When cubic ordered Mg₀.₈₇₅Zn₀.₁₂₅ in Fm3̄m is calculated with hybrid DFT (HSE06) (remark: doubtful: it includes the strain energy of another functional's geometry), the E_f is 0.03 eV atom⁻¹.
We ran SevenNet-l3i5+D3(BJ) (machine-learned potential) on rhombohedral BeZnSeTe in R3m and found that its E_f is -0.46 eV atom⁻¹.
When triclinic BaAg₂SiS₃Se in P1 is calculated with DFT (LDA) (remark: doubtful: it includes the strain energy of another functional's geometry), the E_f is -0.92 eV atom⁻¹.
When rhombohedral CsSbCl₆ in R3̄ is calculated with PET-OMat-S (machine-learned potential), the E_f is -1.29 eV atom⁻¹.
We ran AM05 on cubic Ba₂CaSeO₆ in Fm3̄m and found that its E_f is -2.26 eV atom⁻¹.
When tetragonal Mg₄RhCd in P4/mmm is calculated with hybrid DFT (HSE06), the E_f is -0.30 eV atom⁻¹.
When rhombohedral Cd₄SSe₂Te in R3m is calculated with DFT (r2SCAN), the E_f is -0.70 eV atom⁻¹.
We ran hybrid DFT (HSE06) on orthorhombic Ta₃W₄Mo in Pmm2 (remark: doubtful: it includes the strain energy of another functional's geometry) and found that its E_f is 0.09 eV atom⁻¹.
We ran AM05 on trigonal ordered CdS₀.₈₇₅Se₀.₁₂₅ in P3m1 and found that its E_f is -0.59 eV atom⁻¹.
When triclinic As₄O₇ in P1̄ is calculated with r²SCAN+rVV10 (remark: doubtful: it includes the strain energy of another functional's geometry), the E_f is -1.25 eV atom⁻¹.
We ran r²SCAN-L on CaMg3O2S2 in C2 (remark: doubtful: it includes the strain energy of another functional's geometry) and found that its E_f is -2.22 eV atom⁻¹.
When orthorhombic PbSn₃S₄ in Cmmm is calculated with DFT (r2SCAN), the E_f is -0.48 eV atom⁻¹.
We ran hybrid DFT (HSE06) on tetragonal W₂Mo₂Si₇Ge in I4mm and found that its E_f is -0.40 eV atom⁻¹.
When rhombohedral Ti₃VCN₃ in R3m is calculated with hybrid DFT (HSE06) (remark: doubtful: it includes the strain energy of another functional's geometry), the E_f is -1.49 eV atom⁻¹.
When GeVTe3 in R-3 is calculated with DFT (r2SCAN) (remark: doubtful: it includes the strain energy of another functional's geometry), the E_f is -0.32 eV atom⁻¹.
We ran PET-MAD-S 1.6 (machine-learned potential) on cubic Rb₄AuCl₃ in Pm3̄m and found that its E_f is -1.72 eV atom⁻¹.